First-principles data

| Compound | Symmetry | System | Functional | Result |
|---|---|---|---|---|
| TaInSr$_{2}$O$_{6}$ | I4/m, #87 | - | DFT (r2SCAN) | mass density 7.01 g cm⁻³; formation energy ΔE$_{cp}$ relative to the most competing phases 7 meV atom⁻¹; cohesive energy (E$_{coh}$) 6.07 eV/atom |
| Ag8Cu16Sb8Te32Cl | Cm | no spin | r²SCAN+rVV10 | formation energy per atom -0.04 eV/atom |